First-principles data

Formula	Method	Remark	Result
HfO2 with a Pt3Ru metal gate	r²SCAN	a learned potential made the glass; this method failed a lab check: effective work function on HfO₂	Φm,eff 4.891 eV
largely disordered Hf3Pt on amorphous ZrO2	r²SCAN	a learned potential made the glass; this method failed its lab check	Φm,eff 3.747 eV
SiO2 with an Al3Ag metal gate	r²SCAN	a learned potential made the glass	Φm,eff 3.910 eV; metal work function after separation from the dielectric 4.186 eV; unrelaxed work of separation 0.533 J m⁻²
HfO2 with a crystalline Mo3ScN4 metal gate, with 4.5 O/nm² at the interface	r²SCAN	a learned potential made the glass; this method failed its lab check	Φm,eff 5.195 eV
largely disordered Ir3Sr on amorphous Al2O3	r²SCAN	a learned potential made the glass; this method failed its lab check	Φm,eff 3.976 eV
Al2O3 with a NiW metal gate	r²SCAN	a learned potential made the glass; this method failed a lab check: effective work function on HfO₂	Φm,eff 4.197 eV
largely disordered CuY on amorphous HfSiO4 with 4.5 O/nm² between them	r²SCAN	a learned potential made the glass; this method failed its lab check	Φm,eff 3.879 eV
HfO2 with a crystalline HfZr metal gate, with 4.5 O/nm² at the interface	r²SCAN	a learned potential made the glass; this method failed its lab check	Φm,eff 3.447 eV
HfSiO4 with a Ga3Si metal gate	r²SCAN	a learned potential made the glass; this method failed a lab check: effective work function on HfO₂	Φm,eff 4.197 eV
HfO2 with a largely disordered La metal gate, with 4.5 O/nm² at the interface	r²SCAN	a learned potential made the glass; this method failed its lab check	Φm,eff 3.333 eV
ZrO2 with a crystalline Ta3Ti metal gate, with 4.5 O/nm² at the interface	r²SCAN	a learned potential made the glass; this method failed its lab check	Φm,eff 3.582 eV
Cd3Ru on amorphous ZrO2	r²SCAN	a learned potential made the glass; this method failed a lab check: effective work function on HfO₂	Φm,eff 3.834 eV
HfO2 with a Ti3Ru metal gate	r²SCAN	a learned potential made the glass; this method failed a lab check: effective work function on HfO₂	Φm,eff 3.606 eV
HfO2 with a CoIr metal gate	r²SCAN	a learned potential made the glass; this method failed a lab check: effective work function on HfO₂	Φm,eff 4.596 eV
crystalline OsW on amorphous Al2O3 with 4.5 O/nm² between them	r²SCAN	a learned potential made the glass; this method failed its lab check	Φm,eff 4.933 eV
HfO2 with a NbPb metal gate	r²SCAN	a learned potential made the glass; this method failed a lab check: effective work function on HfO₂	Φm,eff 4.316 eV
crystalline W3Ti on amorphous Al2O3 with 4.5 O/nm² between them	r²SCAN	a learned potential made the glass; this method failed its lab check	Φm,eff 4.441 eV
HfSiO4 with an AlCr metal gate	r²SCAN	a learned potential made the glass; this method failed a lab check: effective work function on HfO₂	Φm,eff 3.876 eV
Al2O3 with a crystalline HfMoN2 metal gate, with 4.5 O/nm² at the interface	r²SCAN	a learned potential made the glass; this method failed its lab check	Φm,eff 5.127 eV
Al2O3 with a crystalline Os3Nb metal gate, with 2 O/nm² at the interface	r²SCAN	a learned potential made the glass; this method failed its lab check	Φm,eff 4.837 eV
LaTc on amorphous Al2O3	r²SCAN	a learned potential made the glass; this method failed a lab check: effective work function on HfO₂	Φm,eff 3.309 eV
Nb3Ni on amorphous HfSiO4	r²SCAN	a learned potential made the glass; this method failed a lab check: effective work function on HfO₂	Φm,eff 4.199 eV
HfSiO4 with a Co3Ga metal gate	r²SCAN	a learned potential made the glass; this method failed a lab check: effective work function on HfO₂	Φm,eff 4.283 eV
ZrO2 with a Cu3Hf metal gate	r²SCAN	a learned potential made the glass; this method failed a lab check: effective work function on HfO₂	Φm,eff 3.864 eV